monoclinic Sc2Mn3Zn3Cd [#8] / r2SCAN (remark: doubtful: the cell and its end members may not have kept one structure) / energy of mixing from Sc2Mn3Zn4 and Sc2Mn3Cd4 in the Fmmm structure: 69.21 meV/atom